{"formula": "WSi2C3", "sg": "P3m1", "xc": "PET-OMat-S (machine-learned potential)", "enthalpy of formation [eV atom⁻¹]": 0.06}
{"formula": "NbZrSi4", "sg": "F222", "xc": "PBE", "enthalpy of formation [eV atom⁻¹]": -0.56}